Calculated properties

When the reaction Hf(CH3O)(MeCp)2(CH3)* → Hf(CH3O)(MeCp)2* + CH3* on Hf/N-terminated HfN(100) is calculated with optB88-vdW//rev-vdW-DF2 (remark: the same calculation in rev-vdW-DF2 missed its lab check; DFT didn't follow the whole path), the activation barrier from the adsorbed reactant is 0.78 eV and the energy of the transition state relative to the gas-phase reactant is -1.74 eV.
We ran PBEsol on randomly distributed Sn_Al substitutional defects in Al in Fm-3m (5.8 per 100 lattice sites) and found that its root-mean-square displacement of the atoms from their lattice sites is 0.09 Å and its largest principal strain against the perfect crystal at equal volume (in any cell, uncertain by up to 2 points) is 0.2 %.
We ran r2SCAN on C substituting for O next to La substituting for Hf in o-HfO<sub>2</sub> in Pca2<sub>1</sub> (charge +1, at a 4-fold site of O, C1 symmetry, local vibrational mode: the only one) (remark: its lab check passed, but had no case like this) and found that its harmonic wavenumber is 874 cm-1 and its harmonic wavenumber (¹³C in place of ¹²C at the defect's C) is 852 cm-1.
We ran r2SCAN on an O vacancy next to interstitial H in α-BeO (charge +1) (remark: the H fills the vacancy) and found that its Bader charge of Be (mean over 3 atoms 1.8 Å from the defect's centre) is 1.71 e, its Bader charge of Be (one atom 1.9 Å from the defect's centre) is 1.71 e and its Bader charge of O (mean over 11 atoms 2.7 Å from the defect's centre) is -1.73 e.
We ran rev-vdW-DF2 on the band of the antisymmetric C-H stretch of CH3 bonded to N (10 modes per cell) at the reacting site after the step Ti(NMe2)4 → Ti(NMe2)3* + NMe2* on clean (0001) surface of ruthenium (1.0 nm² cell) (remark: not checked against measurements; the product may have lower forms) and found that its infrared intensity (per cell, field normal to the surface) is 80 km/mol.
We ran PBEsol ΔSCF on r2SCAN+rVV10 geometries on a C atom (bonded to H, 2 C and Co; one of 5 alike) of intact adsorbed CoCp(CO)2 on clean β-Si<sub>3</sub>N<sub>4</sub>(0001) slab (coverage 0.67 per nm²) (remark: not checked against measurements; the surface is metastable, as it has a lower form) and found that its core-level C 1s binding-energy shift (relative to C bonded to H, 2 C and Co in gaseous CoCp(CO)2) is -0.56 eV.
When gaseous Sr(OH)2 (name: dihydroxostrontium) is calculated with G0W0@ωB97X-D3(BJ)//ωB97X-D3(BJ), the binding energy of occupied level 1 (counted from the highest, with levels of like energy grouped) is 9.4 eV.
We ran r2SCAN with semicore states on an O atom (bonded to 1 In and 2 Ga at 1.85 to 2.14 Å) in a-InGaZnO (In:Ga:Zn = 2:3:1) (defect-free, quenched sample 5) (remark: such values missed their lab check; a learned potential made the glass) and found that its quadrupole coupling C_Q of ¹⁷O is 4.38 MHz.
We ran DD-r2SCAN + one-dimensional multiphonon theory with HSE06 coupling on Rh substituting for Hf in ZrHfO<sub>4</sub> in Pc (net spin 1 μB at charge 0 and 0 μB at charge -1) (remark: the host also self-traps holes; from an extrapolated curve; other routes probably dominate; depends on where the coupling is taken; such values missed their lab check badly, and real capture can be far faster) and found that its direct multiphonon capture cross-section at 300 K (hole capture at charge -1) is 1.7e-19 cm².
When an O atom (bonded to 1 In and 3 Zn; 2.59 Å from the defect) at an O vacancy holding one H (charge -1; as H on metal; the missing O was bonded to 1 In, 1 Ga and 2 Zn; nearest metals Ga at 1.5 Å, Zn at 1.9 Å, In at 2.0 Å, Zn at 2.7 Å and Zn at 2.8 Å) in a-InGaZnO (In:Ga:Zn = 5:1:6) is calculated with r2SCAN (remark: not checked against measurements; a learned potential made the glass; it may ionize in a larger cell; metals trap two of the electrons, and in HSE06 such forms are almost never as stable as charge +1; without the cell's charged background, about 0.2 eV higher per unit of positive charge; with the core hole its sign may differ), the initial-state O 1s binding-energy shift (relative to its element's mean in the defect-free film) is -0.17 eV and the initial-state O 1s binding-energy shift (relative to the same atom without the defect) is -0.14 eV.
We ran RPBE//r2SCAN+rVV10 on a neutral As atom on C's site in H-covered (110) surface of diamond (1.07 nm² cell) (remark: r2SCAN+rVV10 missed its lab check; a carrier lies partly on the slab's underside; its electronic state is in doubt) and found that its segregation energy from the fifth atomic layer to the second atomic layer (negative if favourable) is -0.97 eV, its segregation energy from the fifth atomic layer to the third atomic layer (negative if favourable) is -0.25 eV, its segregation energy from the fifth atomic layer to the fourth atomic layer (negative if favourable) is -0.05 eV and its segregation energy from the fifth atomic layer to the top atomic layer, with that site's H gone to the gas as ½ H2 (negative if favourable) is -5.63 eV.
We ran r2SCAN on an In atom (bonded to 6 O; to 5 O without the defect; 3.86 Å from the defect) at an O vacancy (charge +2; the missing O was bonded to 1 In, 2 Ga and 1 Zn; nearest metals Zn at 2.2 Å, Ga at 2.3 Å, Ga at 2.4 Å, In at 2.5 Å and Zn at 3.4 Å) in amorphous In-Ga-Zn oxide (In:Ga:Zn = 3:1:2) (remark: not checked against measurements; a learned potential made the glass; without the cell's charged background, about 0.2 eV higher per unit of positive charge; with the core hole its sign may differ) and found that its initial-state In 1s binding-energy shift (relative to its element's mean in the defect-free film) is 0.34 eV and its initial-state In 1s binding-energy shift (relative to the same atom without the defect) is 0.10 eV.